| formula | case | theory | remark | log10 of the backward rate constant in s⁻¹ (300 °C, per site at unit coverages) |
|---|---|---|---|---|
| the reaction Si3H8* + I* → SiH3SiH2SiH2* + HI* on Mo/Si-terminated tetragonal MoSi2(110) | - | harmonic transition-state theory on optB88-vdW//rev-vdW-DF2 | the same calculation in rev-vdW-DF2 missed its lab check on barriers; a bond is so stretched that an adsorbate may be little more than its pieces | 12.8 |
| transfer of the cyclo[C(CHCH3)CHCHCHCH] ligand from Rh(cyclo[C(CHCH3)CHCHCHCH])(chd)* to the Rh(100) surface, leaving Rh(chd)* | chd: 1,3-cyclohexadiene | harmonic transition-state theory on optB88-vdW//rev-vdW-DF2 | the same calculation in rev-vdW-DF2 missed its lab check on barriers; the barrier may be far too high, as the path may not begin at the reactant's lowest pose; the path may not begin at the reactant's pose; DFT didn't follow the whole path | 7.4 |
| the reaction Si2H6* → 2 SiH3* on Mo(110) precovered with 7.1 F per nm² | 1.12 nm² cell | harmonic transition-state theory on r2SCAN+rVV10//rev-vdW-DF2 | the same calculation in rev-vdW-DF2 missed its lab check on clean surfaces' barriers; the layer rearranges into a higher form than its reference, and a lower one may exist; an adsorbed state may be short-lived; no saddle, and the path may rise further | 9.0 |
| CH3CH2I* dissociation to CH2CH2I* + H* on C2H5/Ru(0001) with 4.9 C2H5 species/nm² | slab cell with a surface area of 1.02 nm² | harmonic transition-state theory on optB88-vdW//rev-vdW-DF2 | the same calculation in rev-vdW-DF2 missed its lab check on clean surfaces' barriers; an adsorbed state may be short-lived; the layer has a lower arrangement that the search missed; the barrier may be too high, as the path starts above the reactants' lowest state; the search may have missed a lower arrangement of the layer | 8.1 |
| the reaction SiHCl3* → SiHCl2* + Cl* on Si-terminated C54-TiSi2(111) precovered with 4.4 CH3CH(CH3)O per nm² | 1.36 nm² cell | harmonic transition-state theory on RPBE//rev-vdW-DF2 | the surface itself rearranges; the layer rearranges into a higher form than its reference, and a lower one may exist; an adsorbed state may be short-lived; the layer has a lower arrangement that the search missed; counts from the reactant's rearranged layer; the search may have missed a lower arrangement of the layer; the barrier may be too low, as DFT didn't follow the whole path; a lower path may have been missed | 10.0 |